Computed values

| Compound | Method | Theoretical widest band gap in the vicinity of the Fermi level [eV] | Theoretical E_LUMO − E_HOMO [eV] | experiment |
|---|---|---|---|---|
| beta-Si3N4 | HSE06@PBE | 5.718 | 5.718 | Si3N4 (amorphous): band gap 5.0 eV (298 K) |